Ba2SrTeS2 (space group No. 8)
functional: DFT (LDA)
remark: doubtful: it includes the strain energy of another functional's geometry
energy of mixing from Ba2SrS3 and Ba2SrTe3 in the P-3m1 structure: 50.80 meV/atom

Ba4Sr2Te5S (space group Cm)
functional: TM
remark: doubtful: it includes the strain energy of another functional's geometry
energy of mixing from Ba2SrS3 and Ba2SrTe3 in the P-3m1 structure: 23.61 meV/atom